CsLuSeTe (R3m) by PBEsol (remark: without LO-TO splitting) -> highest-frequency Γ mode without LO–TO splitting 158 cm-1
MgTi2Rh (P4mm), at 6 GPa by CHGNet 0.3.0 (machine-learned potential) (remark: doubtful: it relaxed to a cell whose proportions differ from the given one's by over 8%) -> lowest Γ-point phonon frequency excluding acoustic modes (imaginary reported as negative) 108.3 cm-1
MgBeGe2As4 (I-4) by SevenNet-l3i5 (machine-learned potential) -> c44 25.50 GPa, isotropic Poisson ratio (VRH) 0.346, polycrystalline longitudinal sound velocity 4.388 km/s, shear sound speed (polycrystalline) 2.131 km/s, ΘD (elastic) 251.1 K
CdSc3N (Pm-3m) by PBEsol -> formation energy per atom -1.1 eV per atom